1. KHoTi2O6 [Cmmm]: r²SCAN calculated density 5.78 g cm⁻³, signed distance to the hull of all other phases (positive above) 24 meV atom⁻¹
2. Ac2SnCl2 [P-3m1]: r2SCAN+rVV10 calculated density 6.35 g cm⁻³, signed distance to the hull of all other phases (positive above) 12 meV atom⁻¹, cohesive energy (E_coh) 4.73 eV/atom
3. LiMg2In3 [Pmma]: r²SCAN calculated density 5.08 g cm⁻³, signed distance to the hull of all other phases (positive above) 43 meV atom⁻¹, cohesive energy (E_coh) 2.21 eV/atom, DOS at the Fermi level 0.33 per eV per atom
4. CsPdBr3 [C2/m]: r2SCAN+rVV10 calculated density 4.30 g cm⁻³, signed distance to the hull of all other phases (positive above) 100 meV atom⁻¹, cohesive energy (E_coh) 2.95 eV/atom
5. LuAg2 [I4/mmm]: r²SCAN calculated density 10.78 g cm⁻³, cohesive energy (E_coh) 3.67 eV/atom, DOS at the Fermi level 0.32 per eV per atom
6. K4Na2O [I4/mmm]: rev-vdW-DF2 calculated density 1.21 g cm⁻³, DOS at the Fermi level 0.302 per eV per atom
7. RbNaSnO3 [C2/c]: r2SCAN+rVV10 calculated density 4.77 g cm⁻³, signed distance to the hull of all other phases (positive above) 42 meV atom⁻¹, cohesive energy (E_coh) 4.19 eV/atom
8. Na4Al3Si3O12(NO3) [Ccc2]: r²SCAN calculated density 2.37 g cm⁻³, signed distance to the hull of all other phases (positive above) -8 meV atom⁻¹, cohesive energy (E_coh) 5.55 eV/atom
9. ScZr3S6 [C2/m]: r²SCAN calculated density 4.11 g cm⁻³, signed distance to the hull of all other phases (positive above) 13 meV atom⁻¹, cohesive energy (E_coh) 5.82 eV/atom, DOS at the Fermi level 0.54 per eV per atom
10. LaRh2Ga2 [P4/nmm]: r²SCAN calculated density 8.54 g cm⁻³, signed distance to the hull of all other phases (positive above) 12 meV atom⁻¹, cohesive energy (E_coh) 4.99 eV/atom, DOS at the Fermi level 0.46 per eV per atom
11. LiP2 [C2/m]: r²SCAN calculated density 2.01 g cm⁻³, signed distance to the hull of all other phases (positive above) 60 meV atom⁻¹, cohesive energy (E_coh) 3.20 eV/atom
12. SeBr2Cl2 [I-42m]: r2SCAN+rVV10 calculated density 3.59 g cm⁻³, signed distance to the hull of all other phases (positive above) 6 meV atom⁻¹, cohesive energy (E_coh) 1.99 eV/atom
13. zinc carbide [P-3m1]: LDA calculated density 4.72 g cm⁻³, DOS at the Fermi level 0.08 per eV per atom
14. aluminum oxide bromide [Pca21]: r2SCAN+rVV10 calculated density 3.42 g cm⁻³, signed distance to the hull of all other phases (positive above) 29 meV atom⁻¹, cohesive energy (E_coh) 5.09 eV/atom
15. Na3HO [R-3]: rev-vdW-DF2 calculated density 1.73 g cm⁻³
16. LaPSeS3 [I41cd]: r2SCAN+rVV10 calculated density 3.76 g cm⁻³, signed distance to the hull of all other phases (positive above) -2 meV atom⁻¹, cohesive energy (E_coh) 4.56 eV/atom
17. YPd2Ga3 [P6/mmm]: r²SCAN calculated density 8.19 g cm⁻³, signed distance to the hull of all other phases (positive above) 7 meV atom⁻¹, cohesive energy (E_coh) 4.26 eV/atom, DOS at the Fermi level 0.32 per eV per atom
18. WNi3Si4 [R3]: r²SCAN calculated density 8.08 g cm⁻³, signed distance to the hull of all other phases (positive above) 137 meV atom⁻¹, cohesive energy (E_coh) 5.37 eV/atom, DOS at the Fermi level 0.27 per eV per atom
19. MgZnMo3O8 [P63mc]: r²SCAN calculated density 5.91 g cm⁻³, cohesive energy (E_coh) 5.53 eV/atom
20. KNaTe3 [Pmmn]: r2SCAN+rVV10 calculated density 4.47 g cm⁻³, signed distance to the hull of all other phases (positive above) 29 meV atom⁻¹, cohesive energy (E_coh) 2.66 eV/atom
21. LuAgS2 [I41md]: r2SCAN+rVV10 calculated density 6.97 g cm⁻³, signed distance to the hull of all other phases (positive above) 17 meV atom⁻¹, cohesive energy (E_coh) 4.98 eV/atom
22. ZrTi2Hg [P42/mmc]: PBEsol calculated density 8.79 g cm⁻³, DOS at the Fermi level 0.89 per eV per atom
23. HfMoO4 [C2/m], spin-paired calculation: r2SCAN+rVV10 calculated density 8.29 g cm⁻³, cohesive energy (E_coh) 6.90 eV/atom, DOS at the Fermi level 0.056 per eV per atom
24. YTiTaO6 [P312]: r²SCAN calculated density 6.14 g cm⁻³, signed distance to the hull of all other phases (positive above) 32 meV atom⁻¹, cohesive energy (E_coh) 7.19 eV/atom